B1 aluminium nitride, -1.6% biaxial strain in the (111) plane / PBE+D4 / strain-induced change in total energy 9.944 meV/atom / mean biaxial stress (tension positive) -12.60 GPa
TiO2(B) (C2/m), -2% uniaxial strain along [010] / PET-OMAD-S (machine-learned potential) / strain-induced change in total energy 3.515 meV/atom / uniaxial tensile stress (negative in compression) -4.726 GPa